Calculated properties

crystal, case, method, remark, result
"h-BN-like AlN with 6.25% Si and 2.08% compensating vacancies on the cation sublattice, constrained to be planar", "wz (0001) in-plane lattice, ε_∥ = +2%, 1 SQS, Al44Si3N48", DFT (LDA), not checked against measurements, unit-cell dimension a 3.142 Å; unit-cell edge c 4.263 Å
zinc blende Zn0.67Mg0.33O doped with 16.7% Sr on the cation sites, "fully relaxed Zn24Mg16Sr8O48 supercell, one special quasi-random structure", DFT (r2SCAN), not checked against measurements, unit-cell dimension a 4.697 Å